Simulation summary

[r2SCAN ΔSCF on r2SCAN+rVV10 geometries] clean W(110), surface W atom (bonded to 10 W, and to N of the adsorbate; 0.1 Å above the adsorbate-free surface's top heavy atom; one of 3 alike) beside intact adsorbed benzotriazole, adsorbed at a surface density of 0.88 × 10¹⁴ per cm² (remark: its lab check passed, but had no case like this): EB(W 4f7/2) (EF = 0, calibrated to one experimental line) = 31.33 eV, W 4f7/2 relative binding energy (substrate line set to zero) = -0.06 eV, initial-state part of BE(W 4f7/2) − BE(substrate W 4f7/2) = 0.08 eV, relaxation contribution to the W 4f7/2 chemical shift with respect to the substrate peak = -0.14 eV